Computed values

tetragonal KLaSn2O6 in P4/mmm | TPSS | atomic volume: 13.6 Å³ per atom
tetragonal MgMnSe2 in P-4m2, at 6 GPa | TPSSh | maximum site-projected spin moment: 4.371 Bohr magnetons
orthorhombic Y2Fe2In in Cmmm, -0.8% biaxial strain in the (010) plane | DFT-HSE06 | atomic volume: 20.5 Å³ per atom
MgPtNiIn in F-43m | DFT-r2SCAN | electronic density of states near the Fermi level (within about 0.2 eV): 0.501 states/eV per atom | average electron speed at the Fermi level: 6.828 10⁵ m/s
hexagonal ZrTiGe in P-62m, at 15 GPa | vdW-DF2 | electronic density of states near the Fermi level (within about 0.2 eV): 0.672 states/eV per atom
monoclinic Cs2K2Zn4Sb3P in Cm, +2.4% uniaxial strain along [001], other dimensions held | DFT-HSE06 | calculated minimum direct band gap: 0.618 eV | E_strained − E_unstrained: 4.390 meV/atom | tension-positive uniaxial stress: 1.792 GPa
triclinic C6H14P4O4Te2 in P-1, -2.4% biaxial strain in the (001) plane | rVV10 | orientationally averaged effective hole mass (harmonic average): 1.724 m0 | E_strained − E_unstrained: 1.032 meV/atom | average in-plane normal stress (+ tensile, − compressive): -0.472 GPa
IrRh4 in I4/m | PBEsol+DMFT | largest lasting magnetic moment of any d shell in the paramagnetic regime: 0.114 Bohr magnetons | maximum short-time (τ = 0) d-shell moment: 1.310 Bohr magnetons | mass enhancement m*/m: 1.177